First-principles data

We ran ωB97M-V//ωB97X-D3(BJ) on gaseous Ir(PMe3) (name: (trimethylphosphine)iridium) and found that its Ir 6s share of the orbital emptied by vertical ionization is 50 %, its Ir 5d share of the orbital emptied by vertical ionization is 44 % and its root-mean-square radius of the orbital emptied by vertical ionization is 1.6 Å.